Simulation summary

According to PBE+D3(BJ), a sheet of CdGeI6 (P312) (2 layers) (remark: doubtful: the gap is so narrow that the bands may be crossed or inverted) has a theoretical energy band gap of 0.13 eV.